DFT results

boron thiophosphate (space group No. 23), Si on the B site; r²SCAN+rVV10 with HSE06 band edges; photoluminescence linewidth at 300 K for recombination of a valence-band hole with the defect in charge state 0: 0.62 eV